Compound	System	Functional	Calculated E$_{gap}$ [eV]
gamma-Ni$_{2}$SiO$_{4}$	(110) plane strained biaxially by +1.6%, remaining dimensions unchanged	HSE	4.56